Relaxed structures from a DFT study of the aqueous equilibrium [TaO(OH)4(H2O)]⁻ + C2H4O3 ⇌ [Ta(C2H2O3)(OH)4]⁻ + 2 H2O; ligand, in any protonation state: glycolate

They can include metastable forms and fragments. Learned potentials proposed many of the starting structures.

A dissolved species (2 C, 6 H, 7 O and 1 Ta atoms, charge -1, singlet), relaxed in B3LYP-D4 in a continuum of water:
16
pbc="F F F"
Ta -0.12 -0.66 0.519
O -0.149 1.303 0.703
C 0.283 2.194 -0.289
C 0.817 1.399 -1.479
O 0.738 0.117 -1.316
O 1.272 1.952 -2.484
H 1.084 2.855 0.088
H -0.545 2.838 -0.638
O 1.654 -0.924 1.324
O -1.893 -0.711 -0.356
O -0.937 -1 2.277
O 0.2 -2.449 -0.3
H 2.184 -1.733 1.314
H -2.337 -1.505 -0.684
H -1.9 -0.941 2.362
H -0.35 -2.735 -1.043

A dissolved species (2 C, 4 H, 6 O and 1 Ta atoms, charge -1, singlet), relaxed in B3LYP-D4 in a continuum of water:
13
pbc="F F F"
Ta 1.101 -0.568 0.227
O 0.245 1.233 0.213
C -1.142 1.42 0.262
C -1.834 0.062 0.292
O -0.999 -0.937 0.264
O -3.059 -0.062 0.336
H -1.444 1.985 1.162
H -1.508 1.979 -0.619
O 1.61 -0.9 1.893
O 1.133 -2.311 -0.685
O 2.737 0.16 -0.572
H 0.435 -2.579 -1.301
H 2.726 0.519 -1.472

A dissolved species (2 C, 6 H, 7 O and 1 Ta atoms, charge -1, singlet), relaxed in B3LYP-D4 in a continuum of water:
16
pbc="F F F"
Ta 1.066 -0.031 1.013
O -1.119 0.16 -0.054
C -1.128 0.026 -1.475
C 0.235 -0.458 -1.955
O 1.169 -0.528 -1.068
O 0.388 -0.749 -3.145
H -1.337 0.993 -1.956
H -1.896 -0.698 -1.79
O 0.175 0.574 2.685
O 1.183 1.868 0.435
O 0.381 -1.884 1.266
O 2.769 -0.315 1.445
H -1.656 0.92 0.219
H -0.118 -0.11 3.304
H 0.425 2.323 0.042
H -0.535 -2.09 1.032

A dissolved species (2 C, 6 H, 7 O and 1 Ta atoms, charge -1, singlet), relaxed in B3LYP-D4 in a continuum of water:
16
pbc="F F F"
Ta 0.416 -0.101 0.72
O -1.463 0.192 0.194
C -1.899 0.33 -1.13
C -0.696 0.241 -2.067
O 0.425 0.055 -1.447
O -0.813 0.339 -3.293
H -2.401 1.301 -1.287
H -2.618 -0.465 -1.401
O 0.87 1.812 0.868
O 2.387 -0.342 0.532
O 0.28 -2.064 0.612
O 0.028 -0.2 2.646
H -0.001 0.623 3.155
H 0.996 -2.708 0.707
H 2.73 -1.185 0.205
H 1.76 2.173 0.987

A dissolved species (2 C, 4 H, 6 O and 1 Ta atoms, charge -1, singlet), relaxed in B3LYP-D4 in a continuum of water:
13
pbc="F F F"
Ta 0.25 0.968 0.58
O 0.786 -0.94 0.317
C 0.399 -1.693 -0.798
C -0.506 -0.849 -1.69
O -0.693 0.354 -1.231
O -0.999 -1.277 -2.735
H -0.152 -2.605 -0.504
H 1.272 -2.013 -1.396
O 0.692 0.862 2.485
O 1.541 2.025 -0.017
O -1.42 2.007 0.754
H 0.197 0.275 3.077
H -1.368 2.886 1.16

A dissolved species (2 C, 8 H, 8 O and 1 Ta atoms, charge -1, singlet), relaxed in B3LYP-D4 in a continuum of water:
19
pbc="F F F"
Ta 0.869 0.73 1.178
O -1.583 -2.005 -3.146
C -1.766 -1.206 -1.993
C -0.445 -0.865 -1.322
O 0.611 -1.291 -1.829
O -0.531 -0.148 -0.266
H -2.4 -1.729 -1.255
H -2.272 -0.259 -2.252
O 0.581 -0.851 2.324
O 2.202 1.482 2.397
O -0.835 1.384 2.024
O 0.846 2.395 0.122
O 2.201 -0.129 0.031
H -0.62 -2.142 -3.233
H -0.139 -0.943 2.962
H 2.507 0.957 3.153
H -1.322 2.121 1.631
H 0.228 3.133 0.219
H 1.867 -0.634 -0.746

A dissolved species (2 C, 4 H, 6 O and 1 Ta atoms, charge -1, singlet), relaxed in B3LYP-D4 in a continuum of water:
13
pbc="F F F"
Ta 1.027 0.294 0.221
O -0.723 0.911 -0.519
C -1.906 0.167 -0.419
C -1.61 -1.166 0.262
O -0.363 -1.301 0.6
O -2.481 -2.015 0.463
H -2.344 -0.037 -1.412
H -2.67 0.698 0.178
O 1.993 1.522 -0.957
O 1.226 0.979 1.839
O 2.252 -1.243 0.03
H 2.432 2.316 -0.618
H 3.167 -1.125 0.33

A dissolved species with 12 outer waters (2 C, 30 H, 19 O and 1 Ta atoms, charge -1, singlet), relaxed in B3LYP-D4 in a continuum of water:
52
pbc="F F F"
Ta 0.255 -0.317 -0.357
O -0.058 1.544 0.288
C 0.144 2.686 -0.498
C 0.637 2.26 -1.873
O 0.742 0.975 -2.015
O 0.904 3.073 -2.764
H 0.893 3.36 -0.046
H -0.792 3.259 -0.624
O 2.032 -0.403 0.413
O -1.584 -0.49 -1.205
O -0.532 -1.172 1.217
O 0.832 -1.775 -1.575
H 2.722 -1.124 0.398
H -2.327 -0.76 -0.626
H -1.512 -1.302 1.229
H 0.237 -2.015 -2.315
O 3.838 -2.381 0.53
H 3.893 -2.431 1.513
H 3.229 -3.103 0.249
O -1.3 -1.985 -3.428
H -1.612 -1.482 -2.631
H -1.904 -2.733 -3.538
O -3.245 -1.205 0.927
H -3.865 -1.924 1.12
H -3.581 -0.399 1.402
O 1.918 -4.055 -0.555
H 1.292 -4.419 0.089
H 1.468 -3.252 -0.924
O -0.102 -0.293 3.752
H -0.254 -0.719 2.869
H -0.417 -0.927 4.413
O 2.548 0.216 3.076
H 1.663 0.062 3.474
H 2.376 0.12 2.111
O -0.183 0.301 -4.622
H 0.291 0.523 -3.796
H -0.593 -0.563 -4.416
O -1.373 1.962 2.671
H -0.908 1.854 1.807
H -0.991 1.245 3.222
O 3.952 -2.135 3.299
H 3.43 -1.291 3.304
H 3.406 -2.77 3.785
O -3.899 1.126 2.12
H -4.376 1.065 2.962
H -2.992 1.46 2.359
O -2.403 1.45 -3.018
H -1.759 1.247 -3.722
H -2.16 0.803 -2.316
O 0.598 5.78 -2.226
H 0.706 4.822 -2.434
H 0.717 6.23 -3.076

A dissolved species with 12 outer waters (2 C, 30 H, 19 O and 1 Ta atoms, charge -1, singlet), relaxed in B3LYP-D4 in a continuum of water:
52
pbc="F F F"
Ta 0.204 -0.281 -0.162
O 0.424 1.608 0.429
C 0.909 2.632 -0.394
C 1.103 2.086 -1.801
O 0.884 0.81 -1.893
O 1.441 2.808 -2.743
H 1.881 3.013 -0.032
H 0.208 3.483 -0.433
O 1.915 -0.793 0.59
O -1.624 0.009 -1.025
O -0.772 -0.873 1.419
O 0.379 -1.884 -1.326
H 2.398 -1.666 0.599
H -2.404 -0.306 -0.534
H -1.759 -0.782 1.439
H -0.246 -1.962 -2.074
O -0.84 2.473 2.716
H -0.346 2.207 1.905
H -0.707 1.709 3.315
O -3.421 -0.399 1.188
H -4.118 -0.815 1.716
H -3.479 0.581 1.356
O -0.183 0.01 3.926
H -0.418 -0.406 3.057
H -0.628 -0.52 4.603
O 3.158 -3.157 0.791
H 3.179 -3.185 1.777
H 2.392 -3.713 0.515
O 0.872 2.297 -5.408
H 0.028 2.737 -5.59
H 1.07 2.508 -4.465
O -3.302 2.286 1.456
H -2.46 2.384 1.965
H -3.047 2.485 0.525
O -2.43 2.595 -1.194
H -3.152 2.622 -1.84
H -2.1 1.659 -1.217
O 3.267 -2.86 3.557
H 2.978 -1.911 3.534
H 2.563 -3.325 4.034
O 2.517 -0.234 3.252
H 1.62 -0.128 3.641
H 2.335 -0.318 2.288
O 0.896 -4.339 -0.281
H 0.201 -4.541 0.363
H 0.647 -3.457 -0.661
O -1.626 -1.448 -3.388
H -0.899 -1.032 -3.906
H -1.755 -0.838 -2.625
O 0.7 -0.33 -4.449
H 0.681 0.499 -4.974
H 0.867 0.002 -3.54
